Calculated properties

crystal	space group	system	theory	remark	result
Ba2FeLaO6	Fm-3m	-	r2SCANh	not the ground state	calculated largest gap near E_F 2.129 eV; calculated gap between the highest occupied and lowest unoccupied levels 2.129 eV; maximum local spin moment 2.711 μB
CrLiO7P2	P21	neutral oxygen vacancy (VO) (site 1 of 7), 44 atoms/cell	hybrid DFT (HSE06)	-	calculated largest gap near E_F 3.199 eV; calculated gap between the highest occupied and lowest unoccupied levels 3.199 eV; total spin moment per cell 12 μB; maximum local spin moment 2.943 μB